Crystal & Space group & Case & Functional & Elastic strain energy [meV per atom] & Axial stress under uniaxial loading (tensile positive) [GPa] \\
\hline
GaO & Imm2 & -1% uniaxial strain along [010] & DFT (LDA) & 0.463 & -1.002 \\